Calculated properties

FeRhSb₄ (P1̄) / DFT (r2SCAN) / Fe 3d orbital occupancy per atom: 6.9 / DOS-weighted average of E − EF over occupied Fe 3d states: -2.26 eV / Rh 4d orbital occupancy per atom: 8.4 / DOS-weighted average of E − EF over occupied Rh 4d states: -2.94 eV / Sb 5s orbital occupancy per atom: 1.7 / DOS-weighted average of E − EF over occupied Sb 5s states: -9.48 eV
Mn₄Ni₁₅Ga (P4/mmm) / DFT (r2SCAN) / Ga 4p orbital occupancy per atom: 2.6 / DOS-weighted average of E − EF over occupied Ga 4p states: -4.34 eV
Sc₆InAl₅ (Immm) / DFT (r2SCAN) / Sc 3d orbital occupancy per atom: 2.0 / DOS-weighted average of E − EF over occupied Sc 3d states: -1.88 eV / In 5s orbital occupancy per atom: 1.1 / DOS-weighted average of E − EF over occupied In 5s states: -6.47 eV / In 5p orbital occupancy per atom: 2.4 / DOS-weighted average of E − EF over occupied In 5p states: -2.94 eV
Pd₂AgGa₈ (C2/m) / DFT (r2SCAN) / Pd 4d orbital occupancy per atom: 9.2 / DOS-weighted average of E − EF over occupied Pd 4d states: -3.98 eV / Ag 4d orbital occupancy per atom: 9.7 / DOS-weighted average of E − EF over occupied Ag 4d states: -5.21 eV / Ga 4s orbital occupancy per atom: 1.2 / DOS-weighted average of E − EF over occupied Ga 4s states: -6.11 eV